Computed values

formula & symmetry & system & theory & result \\
\hline
YTi2Ga4 & I4/mmm & Si substituting for Ga, 6.25% Si & r2SCAN meta-GGA & a 6.688 Å; lattice parameter c 5.467 Å; doped-site bond distance d$_{avg}$, averaged over the 9 nearest neighbours 2.774 Å; change in average atomic volume -0.572 % \\
SnSiO$_4$ & - & (010) surface slab, ~10 Å thick ({110} of the parent tetragonal lattice) & DFT (PBE) & a 2.976 Å; lattice constant b 6.326 Å; mean nearest-neighbour (NN) spacing 1.863 Å; thickness d from the bottommost to the topmost atom 8.846 Å \\
trigonal ZrHfS$_3$Se & P3m1, trigonal & Bi-on-Se substitution, substituted fraction x = 1/4 & PBE+D3(BJ) & a 3.610 Å; lattice parameter c 12.14 Å; doped-site bond distance d$_{avg}$, averaged over the 3 nearest neighbours 3.093 Å; change in average atomic volume 0.915 % \\
Hf3ZrN4 & Pm-3m & - & DFT (PBE) & a 4.549 Å; calculated density 12.04 g/cm3; mean nearest-neighbour (NN) spacing 2.275 Å; mean bond length at the Zr site for 6-fold coordination 2.275 Å \\
Co2NiSi6 & Immm & Cu substituting for Co, 12.5% Cu & DFT (PBE) & a 3.810 Å; lattice constant b 5.394 Å; lattice parameter c 11.42 Å; doped-site bond distance d$_{avg}$, averaged over the 8 nearest neighbours 2.394 Å; change in average atomic volume 0.943 % \\
orthorhombic Na$_2$MgCl$_4$ & Pbam, orthorhombic & - & DFT (PBEsol) & a 6.871 Å; lattice constant b 11.78 Å; lattice parameter c 3.787 Å; calculated density 2.297 g/cm3; mean nearest-neighbour (NN) spacing 2.572 Å; minimum nearest-neighbour distance 2.456 Å \\
hexagonal NaLaNi$_4$Si$_2$ & P-6m2, hexagonal & - & r2SCAN meta-GGA & a 3.987 Å; lattice parameter c 9.990 Å \\
GaAlPSb & R3m & S substituting for P, 1 in 7 & DFT (PBEsol) & a 4.102 Å; lattice parameter c 20.10 Å; doped-site bond distance d$_{avg}$, averaged over the 4 nearest neighbours 2.511 Å; change in average atomic volume 0.401 % \\
ordered Ga$_{0.8}$Al$_{0.2}$Bi & Cm, monoclinic & - & DFT (PBEsol) & a 7.742 Å; lattice constant b 22.43 Å; lattice parameter c 4.469 Å \\
tetragonal Mn$_2$Pd$_3$Ni$_3$ & P-4m2, tetragonal & - & DFT (PBE) & a 3.750 Å; lattice parameter c 7.575 Å \\
MgCdSn2O6 & R3 & N substituting for O (4-fold site), 16.7% N & DFT (PBEsol) & a 5.456 Å; lattice parameter c 14.53 Å; doped-site bond distance d$_{avg}$, averaged over the 4 nearest neighbours 2.192 Å; change in average atomic volume 1.986 % \\
CdTe & - & Sb-on-Cd substitution, substituted fraction x = 1/16 & DFT (PBEsol) & a 6.534 Å; doped-site bond distance d$_{avg}$, averaged over the 4 nearest neighbours 3.009 Å; change in average atomic volume 2.086 % \\